Simulation summary

When Zn2Ga2S2Se3 [P-3m1] is calculated with HSE06+D3(BJ), the calculated E_g is 1.45 eV.
When CaLaFe4Ge4 [P4/mmm] is calculated with MS-PBEl, the calculated E_g is 0.00 eV.
We ran DFT-PBEsol on ZrCo2Al [Pm-3m] and found that its V/N is 13.5 Å3/atom.
We ran hybrid DFT (HSE06) on Ag2ZnSiSSe3 [Cm] (keeping the Ag2CdSiSSe3 lattice) and found that its conduction-band effective mass is 0.16 mₑ.
We ran PET-OMAD-S (machine-learned potential) on In6GaAs6Sb [R3m] and found that its Voigt–Reuss–Hill shear modulus is 25.18 GPa, its Young's modulus (Voigt–Reuss–Hill average) is 65.13 GPa, its C11 is 89.39 GPa, its C12 is 34.59 GPa, its C13 is 31.07 GPa and its C33 is 100.2 GPa.
We ran hybrid DFT (HSE06) on Zr5Al4 [P63/mcm] and found that its calculated E_g is 0.00 eV.
We ran hybrid DFT (HSE06) on Ti3TaTl2C2 [P3m1] (pressure: 6 GPa) and found that its calculated E_g is 0.00 eV.
When ordered Mg0.5Zn0.5O [Pmn2_1] is calculated with MACE-MPA-0 (machine-learned potential), the V/N is 12.3 Å3/atom.
When Au5Pt [P-62m] is calculated with PET-OMat-S (machine-learned potential), the Voigt–Reuss–Hill shear modulus is 19.58 GPa, the Young's modulus (Voigt–Reuss–Hill average) is 56.31 GPa, the C11 is 179.6 GPa, the C12 is 152.1 GPa, the C13 is 126.4 GPa and the C33 is 197.2 GPa.
When Pd2Ni [Pnma] (ferromagnetic) is calculated with DFT (r2SCAN), the V/N is 13.7 Å3/atom.
When CsRbHgTe [P-43m] is calculated with DFT-PBEsol, the hole effective mass (harmonic mean over directions) is 0.805 mₑ and the energy difference ΔE with respect to the F-43m ordered configuration is -6.744 meV atom⁻¹.
When MgMo2O4 [Imma] is calculated with PBEsol+DMFT, the largest long-lived d-shell local moment in the paramagnetic state is 0.421 μB and the highest instantaneous on-site magnetic moment of the d electrons is 1.775 μB.
When LaNiPd3In [R3m] is calculated with PET-OMat-S (machine-learned potential), the Voigt–Reuss–Hill shear modulus is 30.74 GPa, the Young's modulus (Voigt–Reuss–Hill average) is 84.38 GPa, the C11 is 158.4 GPa, the C12 is 93.16 GPa, the C13 is 74.96 GPa and the C33 is 189.1 GPa.
When Mg3MoN3 [Cmcm] (-0.8% (001) biaxial strain) is calculated with PET-OMAD-S (machine-learned potential) (remark: doubtful: it relaxed to a cell whose proportions differ from the given one's by over 8%), the V/N is 12.0 Å3/atom.
When Mn2Fe3Pt3 [R-3m] (keeping the Mn2Fe3Co3 lattice) is calculated with DFT (r2SCAN), the magnetic moment is 2.07 μB per atom.
We ran PBEsol+DMFT on TaCo6Ti5 [Cmmm] (at 10 GPa) and found that its largest long-lived d-shell local moment in the paramagnetic state is 0.401 μB, its highest instantaneous on-site magnetic moment of the d electrons is 1.624 μB and its quasiparticle mass renormalisation is 1.524.
We ran DFT (r2SCAN) on SrRu2O6 [P-31m] (+1.5% biaxial (11-20) strain at constant perpendicular cell length) and found that its average distance from each atom to its closest neighbor is 2.007 Å, its distance from ruthenium to the closest atom in its first coordination shell is 1.935 Å and its longest Ru bond length in the first coordination shell is 1.942 Å.
When ScTiFe2C [P4/mmm] (on the lattice of ScMnFe2C) is calculated with DFT (LDA), the magnetic moment is 0.00 μB per atom.
We ran hybrid DFT (HSE06) on CoLi7 [Fm-3m] (remark: not the ground state; doubtful) and found that its Voigt–Reuss–Hill shear modulus is 9.74 GPa, its Young's modulus (Voigt–Reuss–Hill average) is 24.77 GPa, its C11 is 24.56 GPa, its C12 is 14.87 GPa, its C44 is 15.48 GPa and its Poisson's ratio (Voigt–Reuss–Hill average) is 0.272.
When Zr2Co6B [Fm-3m] is calculated with DFT (r2SCAN), the magnetic moment is 0.32 μB per atom.
We ran hybrid DFT (HSE06) on CaCoNiSn2 [I-4m2] and found that its magnetic moment is 0.33 μB per atom.
When Zr4NbCN4 [R3m] (+3.6% biaxial (0001) strain at constant perpendicular cell length) is calculated with DFT (r2SCAN), the calculated E_g is 0.00 eV.
We ran DFT-PBEsol on Zn3Se2Te [I-4m2] and found that its conduction-band effective mass is 0.08 mₑ.
When ordered AlZrTe0.5Se0.5 [P4mm] (-1% (110) biaxial strain) is calculated with DFT (r2SCAN), the V/N is 22.1 Å3/atom.